Simulation summary

According to PET-OMat-S (machine-learned potential), YGaAl2N4 (P-42m) (on the lattice of ScGaAl2N4) has an incompressibility of 199 GPa.
At the GGA-PBE level, tetragonal O4TiV (I-4m2) (remark: doubtful: it includes the strain energy of another functional's geometry) shows a formation enthalpy of -2.74 eV atom⁻¹.
According to GGA-PBEsol, Ni3Ag2Cu3Al4 (P3m1) (on the lattice of Ni3Ag2Cu3In4) has an average DOS within approximately ±0.4 eV of the Fermi level of 0.455 states/eV per atom.
According to GGA-PBE, trigonal ordered VS0.5Se1.5 (P3m1) (-1% biaxial strain in the (0001) plane) has a magnetization M of 0.27 μB/atom.
At the GGA-PBEsol level, monoclinic O6Si2Ti (C2) (remark: doubtful: it includes the strain energy of another functional's geometry) shows a formation enthalpy of -2.83 eV atom⁻¹.
At the r²SCAN level, anatase HfO2 shows a volumetric mass density of 8.430 g/cc, an average nearest-neighbour interatomic distance of 2.051 Å, an a-axis lattice constant of 3.979 Å, a length of lattice vector c of 10.47 Å and a minimum pair distance r_min around Hf sites of 2.051 Å. When HfO2 (tetragonal, P42/nmc) is measured, the density is 10.1 g/cm³.
At the PET-MAD-S 1.6 (machine-learned potential) level, a 2D slab of ClGePSn (+1.5% biaxial strain in its plane) shows a strain energy of 2.100 meV/atom and a mean in-plane stress (σxx + σyy)/2 (negative in compression) of 0.900 N/m.
At the PET-MAD-S 1.6 (machine-learned potential) level, cubic GeSe shows a G_VRH of 37.18 GPa, an isotropic Young's modulus in the Voigt–Reuss–Hill (VRH) scheme of 91.88 GPa, a single-crystal elastic constant C11 of 154.6 GPa, a single-crystal elastic constant C12 of 9.58 GPa, a single-crystal elastic constant C44 of 22.94 GPa and a Hill-averaged Poisson ratio of 0.236.